Computed values

## Ba₂Sn₀.₁₁₁Zr₀.₈₈₉O₄ (I4/mmm, no. 139), disordered solid solution
r²SCAN results
atomic volume: 16.9 Å³ per atom